Calculated properties

r²SCAN+rVV10 gives CaRu₂SiAs in No. 129 a mass density of 6.67 g cm⁻³, an E_hull (compound itself excluded from the hull) of 25 meV per atom, an energy of cohesion of 5.47 eV per atom and a density of states at the Fermi level of 0.49 per eV per atom.
r²SCAN+U gives LiMnRe₃O₁₂ in No. 1 a mass density of 4.09 g cm⁻³ and an E_hull (compound itself excluded from the hull) of 21 meV per atom.
r2SCAN meta-GGA gives Ba₂AuO₃Br in No. 63 a mass density of 6.18 g cm⁻³, an E_hull (compound itself excluded from the hull) of 60 meV per atom and an energy of cohesion of 4.42 eV per atom.
As measured, Pb2P2Se6 (P21/c) has a density of 6.14 g/cm³. r²SCAN+rVV10 gives Pb2P2Se6 in P-31c a mass density of 5.52 g cm⁻³, an E_hull (compound itself excluded from the hull) of 63 meV per atom and an energy of cohesion of 3.30 eV per atom.
r²SCAN+rVV10 predicts that TlGaTe₂ in No. 140 has a mass density of 7.18 g cm⁻³, an E_hull (compound itself excluded from the hull) of -75 meV per atom and an energy of cohesion of 3.04 eV per atom.
r2SCAN meta-GGA predicts that Li₂HfN₂ in No. 164 has a mass density of 7.41 g cm⁻³ and an energy of cohesion of 5.18 eV per atom.
r2SCAN meta-GGA predicts that LiCdF3 in Pnma has a mass density of 4.81 g cm⁻³, an E_hull (compound itself excluded from the hull) of 77 meV per atom and an energy of cohesion of 3.75 eV per atom.
r²SCAN+rVV10 gives Mg4P2Te in R-3m a mass density of 2.67 g cm⁻³ and an energy of cohesion of 3.11 eV per atom.
r2SCAN meta-GGA gives elpasolite Rb2KGaF6 in Fm-3m a mass density of 3.84 g cm⁻³, an E_hull (compound itself excluded from the hull) of -17 meV per atom and an energy of cohesion of 4.09 eV per atom.
r2SCAN meta-GGA gives FeSi-type RhSn a mass density of 10.75 g cm⁻³, an E_hull (compound itself excluded from the hull) of 27 meV per atom, an energy of cohesion of 4.81 eV per atom and a density of states at the Fermi level of 0.22 per eV per atom.
r2SCAN meta-GGA predicts that Y₂Co₂In in No. 65 has a mass density of 6.48 g cm⁻³, an E_hull (compound itself excluded from the hull) of 13 meV per atom, an energy of cohesion of 4.36 eV per atom and a density of states at the Fermi level of 0.51 per eV per atom.
r2SCAN meta-GGA gives NaCuO₂ in No. 227 a mass density of 4.96 g cm⁻³, an E_hull (compound itself excluded from the hull) of 65 meV per atom and an energy of cohesion of 3.76 eV per atom.